First-principles data

- Zr4C2SbS (P-6m2): r2SCAN formation energy -1.26 eV per atom
- Al5P2AsN2 (I-4m2), at p = 6 GPa: r2SCAN+D4 static k value 10.9
- Ca2Al2S2Se3 (P-3m1): LDA single-crystal elastic constant C33 52.27 GPa, single-crystal elastic constant C44 14.02 GPa, Poisson's ratio from the Hill-averaged bulk and shear moduli 0.280
- BaSrCa2Pt (P4/mmm): PET-OMat-S (machine-learned potential) (remark: without LO-TO splitting) highest-frequency Γ mode without LO–TO splitting 184 1/cm
- CdTlSbTe (R3m): PET-OMat-S (machine-learned potential) single-crystal elastic constant C44 10.51 GPa, Poisson's ratio from the Hill-averaged bulk and shear moduli 0.329, polycrystalline longitudinal elastic wave velocity vl 2.806 km s⁻¹, transverse sound velocity vt of the polycrystalline aggregate 1.415 km s⁻¹, elastic-constant Debye temperature TD 140.5 K
- HfTiZrSn (P4mm), in the HfTiNbSn lattice: HSE06 calculated VBM–CBM gap 0.00 eV
- MgLa2GeO6 (R-3): r2SCAN lowest zone-centre optic mode frequency (negative when imaginary) 42.47 1/cm, mean high-frequency relative permittivity 4.383, directionally averaged long-wavelength refractive index 2.094
- Rb2Zn2H4ClF (I4/mmm): SG4 formation energy -0.53 eV per atom
- CaMg3Rh4N4 (I4/mmm): SevenNet-l3i5 (machine-learned potential) atomic volume 13.3 A^3/atom
- Ga2S2Te (R3m), in the Sb2S2Te lattice: optB86b-vdW electronic DOS in a window of about ±0.2 eV centered on the Fermi energy 0.374 states/eV per atom
- SnBi2Se2Te2 (R3m), (0001) in-plane biaxial strain of +0.8%: rVV10 lowest zone-centre optic mode frequency (negative when imaginary) 30.02 1/cm
- Al2Se2S (Cm): RS-DDH calculated minimum direct band gap 3.475 eV
- CsLiSe (P4/nmm): LDA formation energy -1.27 eV per atom
- TaZr2Mn (Immm): HSE06 atomic volume 18.2 A^3/atom
- KHI2 (C2/c): r2SCAN+rVV10 mean distance between the potassium site and the 2 closest atoms 3.080 Å
- CdHfN2 (R-3m), +1.6% equibiaxial strain in (0001), other strain components zero: HSE06 calculated VBM–CBM gap 2.63 eV